Computed values

1. amorphous HfO2 surface at a coverage of 6.7 OH per nm², N atom (bonded to 2 C and Si, and to Hf of the surface) of intact adsorbed SiH2(NMe2)2, adsorbed at an areal density of 0.84/nm²: HSE06 ΔSCF on r²SCAN+rVV10 geometries (remark: not checked against measurements; one small patch, and a learned potential made the glass) core-level N 1s binding-energy shift (relative to N bonded to 2 C and Si in gaseous SiH2(NMe2)2) -0.42 eV
2. OH-terminated amorphous SiO2 (4.1 OH nm⁻²), band of the Si-O stretch of OH bonded to Si (the lower in wavenumber of 2 such; 2 modes per cell) at the reacting site after the step O-H* + SiMe3(OMe) → O-SiMe2(OMe)* + CH4, 1.5 nm² per periodic cell: r²SCAN+rVV10 (remark: such values missed their lab check in r2SCAN+rVV10; one small patch, and a learned potential made the glass; the product may have lower forms) harmonic wavenumber of the band's lowest mode 933 cm-1, harmonic wavenumber of the band's highest mode 964 cm-1, harmonic wavenumber (as seen by a field normal to the surface) 963 cm-1, harmonic wavenumber (as seen by a field parallel to the surface) 956 cm-1